When CdHgZn₈S₂Te₈ (Cm) is calculated with PET-OMAD-S (machine-learned potential), the Γ-point frequency of the computational cell's topmost phonon branch is 299.5 1/cm and the enthalpy of mixing ΔH_mix from the R3m end members HgZn₄STe₄ and CdZn₄STe₄ is 0.037 meV atom⁻¹. We ran PET-OMat-S (machine-learned potential) on Sr₄Ag₆AlGaSn₈ (I4̄2m) and found that its Γ-point frequency of the computational cell's topmost phonon branch is 225.0 1/cm. When W₂Pt₂AgAu (Imma) is calculated with PET-MAD-S 1.6 (machine-learned potential), the Γ-point frequency of the computational cell's topmost phonon branch is 194.6 1/cm and the enthalpy of mixing ΔH_mix from the P4/nmm end members WPtAg and WPtAu is -5.959 meV atom⁻¹. We ran PET-OMAD-S (machine-learned potential) on Au₈Sn₂SiGeSb₄ (C2/m) (remark: doubtful: it relaxed to a cell whose proportions differ from the given one's by over 8%) and found that its Γ-point frequency of the computational cell's topmost phonon branch is 259.1 1/cm. When FeRu₃Al₁₂ (Amm2) is calculated with SevenNet-0 (machine-learned potential), the Γ-point frequency of the computational cell's topmost phonon branch is 360.9 1/cm and the enthalpy of mixing ΔH_mix from the P42/mnm end members FeAl₃ and RuAl₃ is -25.69 meV atom⁻¹. We ran DFT-r2SCAN on CmCd3O4 (Pm-3m) and found that its Γ-point frequency of the computational cell's topmost phonon branch is 277.8 1/cm, its maximum atom-resolved spin moment is 6.481 μB and its formation energy with respect to the Fm3̄m phases of curium monoxide and CdO is -93.93 meV atom⁻¹. When Bi₂LaAlO₆ (R3) is calculated with MACE-MPA-0 (machine-learned potential), the Γ-point frequency of the computational cell's topmost phonon branch is 599.0 1/cm and the enthalpy of mixing ΔH_mix from the R3c end members BiAlO₃ and BiLaO₃ is 89.93 meV atom⁻¹. When Cr₈B₃C (C2) is calculated with PET-OMat-S (machine-learned potential), the Γ-point frequency of the computational cell's topmost phonon branch is 638.1 1/cm and the enthalpy of mixing ΔH_mix from the Fddd end members Cr₂B and Cr₂C is -7.625 meV atom⁻¹. We ran PET-OMat-S+D3(BJ) (machine-learned potential) on NaLi₃C₄N₄ (Pm) and found that its Γ-point frequency of the computational cell's topmost phonon branch is 2150 1/cm and its enthalpy of mixing ΔH_mix from the Pnma end members LiCN and NaCN is 7.397 meV atom⁻¹. We ran DFT-PBEsol on Th₂Pb₂IBr₁₁ (P1) and found that its Γ-point frequency of the computational cell's topmost phonon branch is 204.3 1/cm, its enthalpy of mixing ΔH_mix from the P3̄1c end members ThPbI₆ and ThPbBr₆ is 1.357 meV atom⁻¹ and its directionally averaged hole effective mass (harmonic mean) is 0.668 m_0. We ran DFT-PBEsol on Rb3RhClF5 (Cm) and found that its Γ-point frequency of the computational cell's topmost phonon branch is 505.9 1/cm. When Au₉In₃BiSb₂ (R3) is calculated with SevenNet-l3i5 (machine-learned potential), the Γ-point frequency of the computational cell's topmost phonon branch is 137.2 1/cm. We ran PET-OMat-S (machine-learned potential) on Sn5Pb3S2Se2Te4 (I4mm) and found that its Γ-point frequency of the computational cell's topmost phonon branch is 186.3 1/cm. When Ru4AlGe5 (Amm2) is calculated with PET-OMat-S (machine-learned potential), the Γ-point frequency of the computational cell's topmost phonon branch is 322.1 1/cm. We ran PET-MAD-S 1.6 (machine-learned potential) on Bi₂SbAu₃F₁₈ (Immm) and found that its Γ-point frequency of the computational cell's topmost phonon branch is 686.3 1/cm. We ran SevenNet-l3i5 (machine-learned potential) on Au₂Bi₂O₂SeS (Imma) and found that its Γ-point frequency of the computational cell's topmost phonon branch is 433.9 1/cm and its enthalpy of mixing ΔH_mix from the Cmme end members AuBiOS and AuBiOSe is 6.736 meV atom⁻¹. When Mg₂Pb₃Se₃TeS (Imm2) is calculated with PET-OMat-S (machine-learned potential), the Γ-point frequency of the computational cell's topmost phonon branch is 255.8 1/cm. When Ti₄Ni₇AgAl₄ (P4̄3m) is calculated with EAM (force field), the Γ-point frequency of the computational cell's topmost phonon branch is 311.1 1/cm and the enthalpy of mixing ΔH_mix from the Fm3̄m end members TiAg₂Al and TiNi₂Al is 23.22 meV atom⁻¹. We ran HSE12s on Mg₃ZnN (Pm3̄m) and found that its Γ-point frequency of the computational cell's topmost phonon branch is 493.5 1/cm, its Poisson's ratio (Hill) is 0.222, its isotropic aggregate VP is 6.673 km/s, its polycrystalline shear wave velocity is 3.987 km/s and its θD from the mean sound velocity is 526.8 K. When Cd₄Sn₄SeS₅Te₂ (I4mm) is calculated with SevenNet-l3i5 (machine-learned potential), the Γ-point frequency of the computational cell's topmost phonon branch is 242.3 1/cm. We ran DFT-HSE06 on Co₃IrAl₂Ga₂ (Pmmm) (remark: doubtful) and found that its Γ-point frequency of the computational cell's topmost phonon branch is 336.4 1/cm. When Pb₄STe₂Se (I4/mmm) is calculated with GFN1-xTB (tight binding), the Γ-point frequency of the computational cell's topmost phonon branch is 252.4 1/cm. We ran PET-OMAD-S (machine-learned potential) on La8Ga6AlTl (Fmm2) and found that its Γ-point frequency of the computational cell's topmost phonon branch is 252.4 1/cm and its enthalpy of mixing ΔH_mix from the Pmm2 end members La₄Ga₃Al and La₄Ga₃Tl is -2.888 meV atom⁻¹. We ran SevenNet-0+D3(BJ) (machine-learned potential) on TeP₂O₆ClF (P3) and found that its Γ-point frequency of the computational cell's topmost phonon branch is 957.8 1/cm.